Simulation summary

DFT (r2SCAN) predicts that Lu3ZnN (Pm-3m) has a net spin moment of 0.00 μ_B/atom.